harmonic transition-state theory on optB88-vdW//rev-vdW-DF2 predicts that SiCH3* dissociation to CH3* + Si* at the (111) surface of platinum (remark: the same calculation in rev-vdW-DF2 missed its lab check on barriers) has a log10 of the forward rate constant in s⁻¹ (200 °C) of -4.3, a log10 of the forward rate constant in s⁻¹ (300 °C) of -1.4, a log10 of the forward rate constant in s⁻¹ (400 °C) of 0.7 and a log10 of the backward rate constant in s⁻¹ (300 °C, per site at unit coverages) of 4.0. optB88-vdW//rev-vdW-DF2 gives CHOH/Ir(211) (methylcyclopentadienyl precoverage 1.6 nm⁻²) (cell cross-section 1.82 nm^2) (remark: the same calculation in rev-vdW-DF2 missed its lab check on clean surfaces; the clean surface's cell may differ in width) a change in adsorption energy from the clean surface (positive if weaker) of -0.03 eV. hybrid DFT (HSE06) predicts that a substitutional Sc impurity at the Hf site in HfZrO4 (HZO) in No. 7 (N↑ − N↓ equivalent to 1 μB at q = 0 and 0 μB at q = -1) (remark: the same atoms are lower as another defect; the host also self-traps holes; from an extrapolated curve; such barriers missed their lab check, and real ones can be far lower) has a classical capture barrier from the configuration-coordinate curves (hole capture at charge -1) of 0.03 eV and a Marcus capture barrier (hole capture at charge -1) of 0.04 eV. rev-vdW-DF2 predicts that the reaction Si2H6* → 2 SiH3* on Si-terminated MnP-type RhSi(011) (axes b < a < c) precovered with 12.6 Si per nm² (1.58 nm² cell) (remark: not checked against measurements; the search may have missed a lower arrangement of the layer) has a reaction energy (each species adsorbed separately) of -0.98 eV. ωB97M-V/SMD//B3LYP-D4 predicts that HF attack on a Ge(OH)3-OGe(OH)3 cluster representing GeO2 with Ge–O bond rupture in aqueous medium (associative attack at 1 molar etchant, with 4 more water molecules included explicitly) (remark: this method missed its lab check) has a gas-phase electronic part of the Gibbs energy barrier at 25 °C of 152.4 kJ/mol, a continuum solvation part of the Gibbs energy barrier at 25 °C of -104.0 kJ/mol, a zero-point part of the Gibbs energy barrier at 25 °C of -11.3 kJ/mol, a thermal enthalpy part of the Gibbs energy barrier at 25 °C of -0.1 kJ/mol and an entropic (-TΔS) part of the Gibbs energy barrier at 25 °C of -1.4 kJ/mol. ωB97M-V/SMD//B3LYP-D4 with no outer waters gives aqueous [VO(C4H4O6)(H2O)3] (distorted octahedral, doublet, ligand bound by 1 alcohol O and 1 carboxyl O, protonated at alcohol O and carboxyl O; ligand, in any protonation state: L-tartrate) a Wiberg bond order from V to the ligand's alcohol O of 0.58, a Wiberg bond order from V to the ligand's carboxyl O of 0.46, a Wiberg bond order from V to oxo of 2.01, a lowest Wiberg bond order from V to water of 0.15 and a highest Wiberg bond order from V to water of 0.28. r2SCAN on HSE06 geometries predicts that a substitutional Ir impurity at the Sn site in rutile tin dioxide in No. 136 (charge +2, spin 1/2, about D2h symmetry, nucleus: Ir with 6 O at 1.87 to 1.95 Å, part of the defect and with the most spin) (remark: transition-metal guests' couplings missed their lab check; the orbital term is left out, and may be large; the isotropic part lacks core polarization; in a test radical the isotropic part was over 25% off the all-electron value) has an axial ¹⁹³Ir hyperfine coupling b (A∥ = a + 2b) of -16.9 MHz. rev-vdW-DF2 gives the decomposition of SiHCl* into SiH* and Cl* over Ni/Si-terminated NiSi(010) (lattice constants ordered b < a < c) (remark: the saddle is mainly another motion than the bond's breaking) a Si-Cl distance in the transition state (breaking bond) of 2.11 Å, a magnitude of the transition state's imaginary frequency (rigid slab) of 96 cm-1, a net Bader charge on the adsorbate in the transition state of -0.06 e and a zero-point correction to the forward barrier of -0.02 eV. optB88-vdW//rev-vdW-DF2 predicts that the dissociation of adsorbed RhCl(PF3)2 into adsorbed Rh(PF3)2 and Cl on O-precovered Rh(211) (7.9 O atoms per nm²) (cell cross-section 1.78 nm^2) (remark: the same calculation in rev-vdW-DF2 missed its lab check on clean surfaces' barriers; the barrier may be far too high, as the path may not begin at the reactant's lowest pose; the saddle has no imaginary mode on a rigid slab; the layer rearranges into a higher form than its reference, and a lower one may exist; the clean surface's value is doubtful) has an energy of the transition state less that on the clean surface, both relative to the gas of 2.06 eV. ωB97M-V//ωB97X-D3(BJ) predicts that the gas-phase ion-pair formation e⁻ + LaCl2(NHtBu) → LaCl2⁻ + NHtBu⁺ (rearranged) + e⁻ (remark: not checked against measurements) has a thermochemical threshold energy at 0 K of 7.72 eV. transition-state theory on rev-vdW-DF2//r2SCAN+rVV10 gives the ligand transfer F* + SOCl2 → Cl* + SOFCl, which hands Cl to a top Sc atom (originally bonded to 5 F) on ScF3(100), fivefold site (1.62 nm^2 surface supercell) (remark: r2SCAN+rVV10 missed its lab check on barriers; a lower path may exist; the products lie above the transition state) a log10 of the rate of crossing the barrier in s⁻¹ (from the gas at 1 Torr, per free site, 150 °C) of 1.4, a log10 of the rate of crossing the barrier in s⁻¹ (from the gas at 1 Torr, per free site, 250 °C) of 1.2, a log10 of the rate of crossing the barrier in s⁻¹ (from the gas at 1 Torr, per free site, 350 °C) of 1.0, a log10 of the rate constant of crossing the barrier in s⁻¹ (from the adsorbed state, 150 °C) of 2.8, a log10 of the rate constant of crossing the barrier in s⁻¹ (from the adsorbed state, 250 °C) of 4.7 and a log10 of the rate constant of crossing the barrier in s⁻¹ (from the adsorbed state, 350 °C) of 5.9. DD-r2SCAN gives a substitutional Ti impurity at the Cd site in zinc-blende cadmium telluride in No. 216 (N↑ − N↓ equivalent to 1 μB at q = +1 and 2 μB at q = 0) (remark: such values missed their lab check) a vertical emission energy if radiative (electron capture at charge +1) of 0.74 eV, a vertical photoionization energy (electron release from charge 0) of 1.26 eV, a vertical emission energy if radiative (hole capture at charge 0) of 0.54 eV and a vertical photoionization energy (hole release from charge +1) of 1.06 eV.